First-principles data

Crystal, Space group, Method, Density of states within about 0.2 eV of the Fermi level [states/eV per atom]
PtAg2Cu4, I4/mmm, vdW-DF-cx, 0.321